Computed values

Within r²SCAN+rVV10, Ag2MnP2S6 (space group No. 15) is found to have an RMS atomic displacement (P, a axis, 298 K) of 0.088 Å, a b-axis RMS displacement of P at 298 K of 0.088 Å, a root-mean-square displacement of phosphorus along the c axis at 298 K of 0.113 Å, an RMS atomic displacement (S, a axis, 298 K) of 0.102 Å, a b-axis RMS displacement of S at 298 K of 0.102 Å and a root-mean-square displacement of sulfur along the c axis at 298 K of 0.130 Å.
Within r2SCAN meta-GGA, Ba2RhO4 (barium rhodium oxide) (space group No. 142) is found to have a barium phonon band centre of 109 cm-1, a rhodium phonon band centre of 230 cm-1 and an oxygen phonon band centre of 326 cm-1.
Within r2SCAN meta-GGA, TaO2 (tantalum oxide) (space group No. 61) (300 K) is found to have a phonon frequency below which 50% of the heat is carried of 66 cm-1 and a phonon frequency below which 90% of the heat is carried of 196 cm-1.
Within HSE06 with spin–orbit coupling, conduction-band electrons in Be5Te3Se2 (space group No. 119) is found to have a Seebeck coefficient at 900 K and a carrier concentration of 1e+18 cm⁻³ of -603 μV K⁻¹, a Seebeck coefficient at 900 K and a carrier concentration of 1e+19 cm⁻³ of -406 μV K⁻¹, a Seebeck coefficient at 900 K and a carrier concentration of 1e+20 cm⁻³ of -219 μV K⁻¹ and a Seebeck coefficient at 900 K and a carrier concentration of 1e+21 cm⁻³ of -81 μV K⁻¹.